Relaxed structures from a DFT study of the gas-phase reaction HfCl4 + SiH(OSiH3)3 → Hf(Si(OSiH3)3)Cl3 + HCl; second reactant: a molecular model of a hydride, surface modeled: silica

They can include metastable forms and fragments. Learned potentials proposed many of the starting structures.

A free molecule (3 Cl, 9 H, 1 Hf, 3 O and 4 Si atoms, singlet), relaxed in ωB97X-D3(BJ):
20
pbc="F F F"
Hf 2.104 -0.996 1.54
Cl 3.588 -1.937 -0.024
Cl 0.801 -2.491 2.76
Cl 3.483 0.118 3.054
Si 0.344 -1.693 -1.563
H -1.069 -1.43 -1.921
H 0.571 -3.129 -1.301
H 1.25 -1.181 -2.614
O 0.654 -0.866 -0.137
Si 0.429 0.729 0.542
O -1.168 0.861 0.859
Si -2.29 -0.012 1.699
H -2.388 -1.375 1.118
H -3.588 0.689 1.57
H -1.895 -0.106 3.125
O 0.738 1.795 -0.648
Si -0.192 2.585 -1.762
H -1.088 3.559 -1.093
H 0.723 3.287 -2.69
H -1.007 1.594 -2.514
